rev-vdW-DF2 run on transition state for diffusion of H into the Mo/Si-terminated tetragonal MoSi2(110) surface, 5 H adatoms per cell (9.3 per nm²), the least tightly bound one between its lowest-energy adsorbed and absorbed (up to 2.15 Å deep) states, the rest staying on the surface finished: height of H relative to the top atomic plane of the clean surface = -0.19 Å, H–Si NN distance = 1.70 Å, H–Mo NN distance = 1.73 Å, nearest-neighbor H–H distance between this atom and the rest of the layer = 2.46 Å, H Bader charge = -0.56 e
rev-vdW-DF2 run on H at a subsurface interstitial site of Si-terminated Mo3Si(110), weakest-bound of 7 H_ads per cell (10.3 nm⁻²) taken to its lowest-energy H_sub site ≤ 2.15 Å deep, the rest remaining H_ads finished: height of H relative to the top atomic plane of the clean surface = -1.21 Å, H–Mo NN distance = 1.87 Å, nearest-neighbor H–H distance between this atom and the rest of the layer = 2.65 Å, H Bader charge = -0.42 e
rev-vdW-DF2 run on subsurface interstitial H in stepped Rh(211), adsorbate density 15.5 H nm⁻² (11/cell), lowest-energy position of the weakest-bound atom for depths from 2.15 to 4.3 Å, remaining adsorbates on the surface finished: height of H relative to the top atomic plane of the clean surface = -3.73 Å, H–Rh NN distance = 1.92 Å, nearest-neighbor H–H distance between this atom and the rest of the layer = 4.54 Å, H Bader charge = -0.06 e
rev-vdW-DF2 run on subsurface H interstitial in TiSi(210) (Si/Ti termination), axes b < c < a, the most weakly bound atom of an adsorbed layer of 10.3 H atoms/nm² (10 per cell), with the others left on the surface, most stable site 2.15 to 4.3 Å deep finished: height of H relative to the top atomic plane of the clean surface = -4.15 Å, H–Ti NN distance = 1.95 Å, nearest-neighbor H–H distance between this atom and the rest of the layer = 4.66 Å, H Bader charge = -0.52 e
rev-vdW-DF2 run on interstitial hydrogen just below the palladium (111) surface, adsorbate density 15.1 H nm⁻² (9/cell), lowest-energy position of the weakest-bound atom for depths from 2.15 to 4.3 Å, remaining adsorbates on the surface finished: height of H relative to the top atomic plane of the clean surface = -3.35 Å, H–Pd NN distance = 1.97 Å, nearest-neighbor H–H distance between this atom and the rest of the layer = 4.59 Å, H Bader charge = -0.01 e
rev-vdW-DF2 run on single H impurity on a subsurface Co site 1.9 Å deep in ferromagnetic Co(0001), H off-centre in the vacancy, vacancy formation energy included finished: height of H relative to the top atomic plane of the clean surface = -3.01 Å, off-site relaxation distance of hydrogen = 1.07 Å, H–Co NN distance = 1.71 Å, H Bader charge = -0.18 e, change in the slab's magnetic moment = -1.9 μB, maximal displacement magnitude among host atoms = 0.07 Å